Task: estimate the r²SCAN+U, with HSE06's ε∞ result for Li4CoF7 (#1).
Answer: maximum longitudinal piezoelectric voltage coefficient 335.0 mV m/N, maximum electromechanical coupling coefficient k_t² 15.0 %, largest squared coupling factor of the thickness-shear mode 18.3 % and maximum piezoelectric energy-harvesting FOM (e31,f)²/(ε_0ε_r) 6.5 GPa

Task: estimate the r²SCAN+U, with HSE06's ε∞ result for SrLaFeSnO6 (#4).
Answer: maximum longitudinal piezoelectric voltage coefficient 10.7 mV m/N, maximum electromechanical coupling coefficient k_t² 0.5 %, largest squared coupling factor of the thickness-shear mode 0.4 % and maximum piezoelectric energy-harvesting FOM (e31,f)²/(ε_0ε_r) 0.7 GPa

Task: estimate the r²SCAN, with HSE06's ε∞ result for Gd5Y3O12 (C2).
Answer: maximum longitudinal piezoelectric voltage coefficient 1.5 mV m/N, maximum electromechanical coupling coefficient k_t² 0.0 %, largest squared coupling factor of the thickness-shear mode 0.0 % and maximum piezoelectric energy-harvesting FOM (e31,f)²/(ε_0ε_r) 0.0 GPa

Task: estimate the r²SCAN+U, with HSE06's ε∞ result for Bi2FeGaO6 (#146).
Answer: maximum longitudinal piezoelectric voltage coefficient 132.6 mV m/N, maximum electromechanical coupling coefficient k_t² 38.9 %, largest squared coupling factor of the thickness-shear mode 66.9 % and maximum piezoelectric energy-harvesting FOM (e31,f)²/(ε_0ε_r) 73.3 GPa